Q: What does r2SCAN meta-GGA give for BaRhAl11 (C2/m)?
A: The intensity reflection coefficient at 450 nm is 70 %, the intensity reflection coefficient at 550 nm is 72 %, the intensity reflection coefficient at 633 nm is 73 % and the intensity reflection coefficient at 650 nm is 73 %.

Q: What does r2SCAN meta-GGA give for Sc4CCl5 (C2/m, #12)?
A: The intensity reflection coefficient at 450 nm is 17 %, the intensity reflection coefficient at 550 nm is 36 %, the intensity reflection coefficient at 633 nm is 28 % and the intensity reflection coefficient at 650 nm is 26 %.

Task: estimate the r2SCAN meta-GGA result for Sc2Rh3Si (P63/mmc, #194).
Answer: intensity reflection coefficient at 450 nm 60 %, intensity reflection coefficient at 550 nm 59 %, intensity reflection coefficient at 633 nm 59 % and intensity reflection coefficient at 650 nm 60 %

Task: estimate the r2SCAN meta-GGA result for C14 TiZn2 (P63/mmc, #194).
Answer: intensity reflection coefficient at 450 nm 50 %, intensity reflection coefficient at 550 nm 53 %, intensity reflection coefficient at 633 nm 57 % and intensity reflection coefficient at 650 nm 57 %

Q: What does r2SCAN meta-GGA give for Mg2NiIrGe2 (Ibam, #72)?
A: The intensity reflection coefficient at 450 nm is 35 %, the intensity reflection coefficient at 550 nm is 47 %, the intensity reflection coefficient at 633 nm is 47 % and the intensity reflection coefficient at 650 nm is 48 %.

Task: estimate the r2SCAN meta-GGA result for SrPd2Ga2 (P4/nmm, #129).
Answer: intensity reflection coefficient at 450 nm 57 %, intensity reflection coefficient at 550 nm 70 %, intensity reflection coefficient at 633 nm 75 % and intensity reflection coefficient at 650 nm 76 %

Task: estimate the r2SCAN meta-GGA result for Sc2CuAl (P4/mmm, #123).
Answer: intensity reflection coefficient at 450 nm 50 %, intensity reflection coefficient at 550 nm 53 %, intensity reflection coefficient at 633 nm 55 % and intensity reflection coefficient at 650 nm 55 %

Q: What does r2SCAN meta-GGA give for Sc2ZrGa3 (Cmmm, #65)?
A: The intensity reflection coefficient at 450 nm is 53 %, the intensity reflection coefficient at 550 nm is 58 %, the intensity reflection coefficient at 633 nm is 59 % and the intensity reflection coefficient at 650 nm is 59 %.

Task: estimate the r2SCAN meta-GGA result for EuZrSe3 (Pnma, #62).
Answer: intensity reflection coefficient at 450 nm 39 %, intensity reflection coefficient at 550 nm 32 %, intensity reflection coefficient at 633 nm 29 % and intensity reflection coefficient at 650 nm 29 %

Task: estimate the r2SCAN+rVV10 result for BeZrTe (Cmmm, #65).
Answer: intensity reflection coefficient at 450 nm 35 %, intensity reflection coefficient at 550 nm 37 %, intensity reflection coefficient at 633 nm 37 % and intensity reflection coefficient at 650 nm 36 %

Task: estimate the r2SCAN meta-GGA result for Ba2Pd2In (C2/c, #15).
Answer: intensity reflection coefficient at 450 nm 45 %, intensity reflection coefficient at 550 nm 49 %, intensity reflection coefficient at 633 nm 56 % and intensity reflection coefficient at 650 nm 57 %

Q: What does r2SCAN meta-GGA give for Zr5GaSb2 (I4/mcm, #140)?
A: The intensity reflection coefficient at 450 nm is 41 %, the intensity reflection coefficient at 550 nm is 44 %, the intensity reflection coefficient at 633 nm is 48 % and the intensity reflection coefficient at 650 nm is 50 %.

Task: estimate the r2SCAN meta-GGA result for NbVPd2 (P4/mmm).
Answer: intensity reflection coefficient at 450 nm 53 %, intensity reflection coefficient at 550 nm 58 %, intensity reflection coefficient at 633 nm 63 % and intensity reflection coefficient at 650 nm 63 %

Q: What does r2SCAN meta-GGA give for BaLaRu2Ge2 (P4mm, #99)?
A: The intensity reflection coefficient at 450 nm is 38 %, the intensity reflection coefficient at 550 nm is 42 %, the intensity reflection coefficient at 633 nm is 44 % and the intensity reflection coefficient at 650 nm is 44 %.

Q: What does r2SCAN meta-GGA give for RhZn3Ga (P213, #198)?
A: The intensity reflection coefficient at 450 nm is 58 %, the intensity reflection coefficient at 550 nm is 53 %, the intensity reflection coefficient at 633 nm is 56 % and the intensity reflection coefficient at 650 nm is 57 %.

Task: estimate the r2SCAN meta-GGA result for YGaSn2 (I4/mmm, #139).
Answer: intensity reflection coefficient at 450 nm 73 %, intensity reflection coefficient at 550 nm 73 %, intensity reflection coefficient at 633 nm 68 % and intensity reflection coefficient at 650 nm 68 %